{"formula": "subsurface B interstitial in Ir(100)", "case": "1.7 B atoms/nm², lowest-energy site within 2.15 Å below the surface", "xc": "r2SCAN+rVV10 on rescaled rev-vdW-DF2 geometries", "remark": "the same calculation in rev-vdW-DF2 missed its lab check on pure metals; the real surface reconstructs, unlike this one; a host atom moved far off its site", "absorption energy (B taken from gaseous BH3 minus 3/2 H2, negative if exothermic) [eV]": -0.47, "energy relative to B on the surface [eV]": 2.17}
{"formula": "interstitial carbon just below the aluminum-terminated (100) surface of NiAl", "case": "1.5 C atoms/nm², lowest-energy site within 2.15 Å below the surface", "xc": "rev-vdW-DF2", "remark": "this method missed its lab check on pure metals; the clean slab may be magnetic; a host atom moved far off its site; metastable, as a structure with a displaced host atom lies lower", "absorption energy (C taken from gaseous CH4 minus 2 H2, negative if exothermic) [eV]": 3.15}
{"formula": "B occupying an interstitial site under the Al-terminated (110) surface of gamma-TiAl", "case": "indices of the four-atom cell, 1.5 B atoms/nm², most stable site up to 2.15 Å deep", "xc": "BEEF-vdW on rescaled rev-vdW-DF2 geometries", "remark": "the same calculation in rev-vdW-DF2 missed its lab check on pure metals", "absorption energy (B taken from gaseous BH3 minus 3/2 H2, negative if exothermic) [eV]": -0.82, "energy relative to B on the surface [eV]": -0.62}
{"formula": "subsurface C interstitial in Ru(10-11)", "case": "1.5 C atoms/nm², lowest-energy site within 2.15 Å below the surface", "xc": "BEEF-vdW on rescaled rev-vdW-DF2 geometries", "remark": "the same calculation in rev-vdW-DF2 missed its lab check on pure metals", "absorption energy (C taken from gaseous CH4 minus 2 H2, negative if exothermic) [eV]": 2.24, "energy relative to C on the surface [eV]": 1.54}
{"formula": "interstitial phosphorus just below the silicon-terminated (110) surface of Mo3Si", "case": "1.5 P atoms/nm², lowest-energy site within 2.15 Å below the surface", "xc": "RPBE on rescaled rev-vdW-DF2 geometries", "remark": "the same calculation in rev-vdW-DF2 missed its lab check on pure metals; a host atom moved far off its site; metastable, as a structure with a displaced host atom lies lower", "absorption energy (P taken from gaseous PH3 minus 3/2 H2, negative if exothermic) [eV]": 1.95, "energy relative to P on the surface [eV]": 2.90}